When interstitial H in non-crystalline In-Hf oxide of metal ratio In:Hf = 5:1 (Fermi level at the conduction band minimum, against ½H2) is calculated with DD-PBE0 (remark: a learned potential made the glass; not checked against measurements), the σ_Ef at the most stable site, over samples, q = +1 is 0.16 eV and the standard deviation across samples of the formation energy at the most stable site in charge state -1 (hydride only for charge -1) is 0.13 eV.